Simulation summary

When perovskite SrZrO3 with 1 Sr vacancy and 1 O vacancy in 8 formula units (lowest arrangement found, stress-free, space group Pm, pseudocubic axes a ≤ b ≤ c, single domain at 0 K and fixed strain) is calculated with LDA (remark: the same calculation in r2SCAN+rVV10 missed its lab check), the lowest principal value of the static dielectric constant κ is 24.5, the middle principal value of the diagonalised static permittivity tensor is 29.1 and the static dielectric constant κ along the highest-permittivity principal axis is 29.9.

We ran LDA on rutile TiO2 with 1 Dy for Ti and 1 F for O in 16 formula units (lowest arrangement found, stress-free, space group Cm, the ideal rutile cell's axes a ≤ b, single domain at 0 K and fixed strain) (remark: the same calculation in r2SCAN+rVV10 missed its lab check; the rutile cell can't hold a distortion that may lower it; the cell is polar, so this may be a frozen ferroelectric's response; undoped rutile TiO2 comes out much too soft) and found that its lowest principal value of the static dielectric constant κ is 68.8, its middle principal value of the diagonalised static permittivity tensor is 153 and its static dielectric constant κ along the highest-permittivity principal axis is 241.

When Ca/Hf co-doped BaTiO3 perovskite (1 Ca replacing Ba and 1 Hf replacing Ti per 8 f.u.) (one SQS supercell relaxed to zero stress, R3m symmetry, a_pc ≤ b_pc ≤ c_pc, monodomain, fixed-strain response at T = 0 K) is calculated with r2SCAN+rVV10 with PBEsol's Born charges and ε∞ (remark: this method missed its lab check; the cell is polar, so this may be a frozen ferroelectric's response), the lowest principal value of the static dielectric constant κ is 30.5, the middle principal value of the diagonalised static permittivity tensor is 59.6 and the static dielectric constant κ along the highest-permittivity principal axis is 59.6.

When rock-salt MgO with 2 Ti for Mg and 2 Mg vacancies per 16 formula units (most stable configuration found, fully relaxed (zero stress), space group C2/m, a ≤ b ≤ c in pseudocubic setting, single domain, clamped, 0 K) is calculated with GGA-PBEsol (remark: the same calculation in r2SCAN+rVV10 missed its lab check; r2SCAN+rVV10 misses the rise in permittivity seen in real (Be,Mg)O films), the lowest principal value of the static dielectric constant κ is 11.3, the middle principal value of the diagonalised static permittivity tensor is 17.1 and the static dielectric constant κ along the highest-permittivity principal axis is 21.3.

When perovskite-structured KNbO3 ((110) film, 0% epitaxial strain, R3m phase, pseudocubic a ≤ b, monodomain, at constant strain and T = 0 K) is calculated with GGA-PBEsol (remark: the same calculation in r2SCAN+rVV10 missed its lab check; the cell is polar, so this may be a frozen ferroelectric's response; one mode may be slightly unstable), the lowest principal value of the static dielectric constant κ is 30.2, the middle principal value of the diagonalised static permittivity tensor is 51.6 and the static dielectric constant κ along the highest-permittivity principal axis is 51.9.

When Na/Nb co-doped BaTiO3 perovskite (1 Na replacing Ba and 1 Nb replacing Ti per 8 f.u.) (one SQS supercell relaxed to zero stress, R3m symmetry, a_pc ≤ b_pc ≤ c_pc, monodomain, fixed-strain response at T = 0 K) is calculated with LDA (remark: the same calculation in r2SCAN+rVV10 missed its lab check; the cell is polar, so this may be a frozen ferroelectric's response), the lowest principal value of the static dielectric constant κ is 54.9, the middle principal value of the diagonalised static permittivity tensor is 92.2 and the static dielectric constant κ along the highest-permittivity principal axis is 92.2.

We ran GGA-PBEsol on a rutile TiO2 supercell (16 formula units) with 1 In and 1 Ta substituting for Ti atoms (most stable arrangement identified, unstressed, Cm (No. 8), ideal rutile frame with a ≤ b, mechanically clamped monodomain at 0 K) (remark: the same calculation in r2SCAN+rVV10 missed its lab check; the rutile cell can't hold a distortion that may lower it; functionals disagree on how polar it is; the cell is polar, so this may be a frozen ferroelectric's response; undoped rutile TiO2 comes out much too soft) and found that its lowest principal value of the static dielectric constant κ is 224, its middle principal value of the diagonalised static permittivity tensor is 233 and its static dielectric constant κ along the highest-permittivity principal axis is 343.

We ran GGA-PBEsol on TiO2 in the rutile structure with 4 V in place of Ti and 1 vacant Ti site for every 16 formula units (lowest in energy of the configurations sampled, zero-stress C2 structure, undistorted rutile axes a ≤ b, monodomain at 0 K with strain held fixed) (remark: the same calculation in r2SCAN+rVV10 missed its lab check; a very soft mode makes the permittivity uncertain along one axis; functionals disagree on how polar it is; the cell is polar, so this may be a frozen ferroelectric's response; undoped rutile TiO2 comes out much too soft) and found that its lowest principal value of the static dielectric constant κ is 171, its middle principal value of the diagonalised static permittivity tensor is 204 and its static dielectric constant κ along the highest-permittivity principal axis is 418.

We ran GGA-PBEsol on perovskite CaTiO3 with 1 Zn for Ti and 2 Ta for Ti in 8 formula units (lowest arrangement found, stress-free, space group P1, pseudocubic axes a ≤ b ≤ c, single domain at 0 K and fixed strain) (remark: the same calculation in r2SCAN+rVV10 missed its lab check; the cell is polar, so this may be a frozen ferroelectric's response; r2SCAN+rVV10 overestimates undoped CaTiO3's permittivity) and found that its lowest principal value of the static dielectric constant κ is 61.8, its middle principal value of the diagonalised static permittivity tensor is 139 and its static dielectric constant κ along the highest-permittivity principal axis is 178.

When Ba-doped SrTiO3 perovskite (4 Ba replacing Sr per 8 f.u.) (one quasi-random cell, (110) film at -2% biaxial strain, space group Ama2, pseudocubic axes a ≤ b, single domain at 0 K and fixed strain) is calculated with r2SCAN+rVV10 with PBEsol's Born charges and ε∞ (remark: this method missed its lab check; for one orientation of the dopants; the cell is polar, so this may be a frozen ferroelectric's response; omits the quantum motion that keeps real SrTiO3 non-polar), the lowest principal value of the static dielectric constant κ is 72.8, the middle principal value of the diagonalised static permittivity tensor is 84.4 and the static dielectric constant κ along the highest-permittivity principal axis is 128.

When a rock-salt CaO supercell with 8 of its 16 Ca atoms replaced by Be (single-domain crystal at 0 K modeled by one zero-stress SQS, strain held fixed, space group P1, pseudocubic lattice constants a ≤ b ≤ c) is calculated with r2SCAN+rVV10 with PBEsol's Born charges and ε∞ (remark: this method missed its lab check; the rock-salt cell is probably only metastable; the rock-salt cell is partly reconstructed), the lowest principal value of the static dielectric constant κ is 8.46, the middle principal value of the diagonalised static permittivity tensor is 10.2 and the static dielectric constant κ along the highest-permittivity principal axis is 11.6.

We ran LDA on perovskite-type SrTiO3 co-doped on the Ti sublattice with 1 In and 1 Nb per 8 formula units (lowest-energy config. found, stress = 0, SG P1, pseudocubic a ≤ b ≤ c, single domain, 0 K, const. strain) (remark: the same calculation in r2SCAN+rVV10 missed its lab check; a very soft mode makes the permittivity uncertain along one axis; functionals disagree over twofold along one direction; the cell is polar, so this may be a frozen ferroelectric's response; omits the quantum motion that keeps real SrTiO3 non-polar) and found that its lowest principal value of the static dielectric constant κ is 81.8, its middle principal value of the diagonalised static permittivity tensor is 235 and its static dielectric constant κ along the highest-permittivity principal axis is 1300.

We ran GGA-PBEsol on rock-salt MgO with 2 Hf for Mg and 2 Mg vacancies in 16 formula units (lowest arrangement found, stress-free, space group C2/m, pseudocubic axes a ≤ b ≤ c, single domain at 0 K and fixed strain) (remark: the same calculation in r2SCAN+rVV10 missed its lab check; r2SCAN+rVV10 misses the rise in permittivity seen in real (Be,Mg)O films) and found that its lowest principal value of the static dielectric constant κ is 10.2, its middle principal value of the diagonalised static permittivity tensor is 13.9 and its static dielectric constant κ along the highest-permittivity principal axis is 15.2.

We ran GGA-PBEsol on a rutile TiO2 supercell (16 formula units) with 1 B and 1 Ta substituting for Ti atoms (lowest in energy of the configurations sampled, zero-stress P1 structure, undistorted rutile axes a ≤ b, monodomain at 0 K with strain held fixed) (remark: the same calculation in r2SCAN+rVV10 missed its lab check; the rutile cell can't hold a distortion that may lower it; the cell is polar, so this may be a frozen ferroelectric's response; undoped rutile TiO2 comes out much too soft) and found that its lowest principal value of the static dielectric constant κ is 111, its middle principal value of the diagonalised static permittivity tensor is 198 and its static dielectric constant κ along the highest-permittivity principal axis is 261.

When anatase TiO2 with 2 Y for Ti and 1 O vacancy in 24 formula units (lowest arrangement found, stress-free, space group Pm, the ideal anatase cell's axes a ≤ b, single domain at 0 K and fixed strain) is calculated with LDA (remark: the same calculation in r2SCAN+rVV10 missed its lab check; a very soft mode makes the permittivity uncertain along one axis; functionals disagree over twofold along one direction), the lowest principal value of the static dielectric constant κ is 24.0, the middle principal value of the diagonalised static permittivity tensor is 47.0 and the static dielectric constant κ along the highest-permittivity principal axis is 212.